Simulation summary

SbTe5 [P2/m]
functional: HSEsol
softest optical mode frequency at q = 0 (negative if unstable): -57.58 cm^-1